Computed values

According to GGA-PBE, a sheet of HfNbSe2Te2 (remark: doubtful: it includes the strain energy of another functional's geometry) has an energy of formation of -0.8 eV per atom.
At the GGA-PBE level, AgCu5Sb2 in Amm2 shows an energy of formation of 0.1 eV per atom.
According to PET-OMat-S (machine-learned potential), ordered Mo0.5W0.5N in P-6m2 has an energy of formation of -0.3 eV per atom.
According to GGA-PBE, Ga2Al2SiO8 in C2/m has an energy of formation of -2.5 eV per atom.
At the GGA-PBEsol level, ordered Ni2Ge0.5Si0.5 in R-3m (remark: doubtful: the cell's symmetry or starting geometry may have kept it from a lower structure) shows an energy of formation of -0.3 eV per atom.
According to GGA-PBE, ordered GaP0.875As0.125 in R3 has an energy of formation of -0.2 eV per atom.
According to GGA-PBEsol, Mo2NbGeSi5 in Cm has an energy of formation of -0.5 eV per atom.
At the MACE-MPA-0+D3(BJ) (machine-learned potential) level, ordered ZnSe0.75Te0.25 in Cm shows an energy of formation of -0.6 eV per atom.
According to PET-OMat-S (machine-learned potential), ordered In0.6Ga0.4P0.2As0.8 in R3m has an energy of formation of -0.3 eV per atom.
At the GGA-PBEsol level, Nb3ZrSi4 in Pm shows an energy of formation of -0.7 eV per atom.
At the LDA level, InYSc4N6 in Pm (remark: doubtful: it includes the strain energy of another functional's geometry) shows an energy of formation of -2.1 eV per atom.
According to SevenNet-l3i5 (machine-learned potential), In4Al2N3P3 in Cm has an energy of formation of -0.2 eV per atom.
According to GGA-PBEsol, Ge4SSe2Te in Pm (remark: doubtful: it includes the strain energy of another functional's geometry) has an energy of formation of -0.2 eV per atom.
According to PET-OMat-S (machine-learned potential), Ni7Fe in Cmmm has an energy of formation of 0.0 eV per atom.
At the SCAN level, In3Ga in Cmmm (remark: doubtful: it includes the strain energy of another functional's geometry) shows an energy of formation of 0.1 eV per atom.
According to vdW-DF-cx, AuCuClI in Pmm2 has an energy of formation of -0.1 eV per atom.